Computed values

cubic C (No. 227), substitutional S (SC), charge -1, spin 1/2, about C2v symmetry, nucleus: C with 4 C at 1.52 to 1.55 Å, 3.75 Å from the atom with the most spin, mean of 4 alike; DD-PBE0 on HSE06 geometries (remark: probably depends on the cell's size); ¹³C isotropic hyperfine parameter a_iso: 26.0 MHz; ¹³C anisotropic hyperfine parameter b (A∥ = a + 2b): 1.01 MHz; net unpaired spin inside the atomic Voronoi polyhedron: 0.012 electrons
4H-SiC, complex of a S substitutional on C and a vanadium substitutional on Si, 4H polytype, charge +2, spin 1/2, on the quasi-cubic site of C and the quasi-cubic site of Si, about Cs symmetry, nucleus: C with 4 Si at 1.86 to 1.89 Å, 4.01 Å from the atom with the most spin, mean of 2 alike; r²SCAN on HSE06 geometries (remark: in a test radical the isotropic part was over 25% off the all-electron value); ¹³C isotropic hyperfine parameter a_iso: 9.04 MHz; ¹³C anisotropic hyperfine parameter b (A∥ = a + 2b): 1.11 MHz